Computed values

| compound | symmetry | system | theory | calculated bandgap energy [eV] |
|---|---|---|---|---|
| Cd2ZnF6 | Immm, no. 71 | P = 6 GPa | rev-vdW-DF2 | 3.08 |
| HfZrO4 | Pc, no. 7 | -0.8% equibiaxial strain in (001) | HSE06@PBE | 5.98 |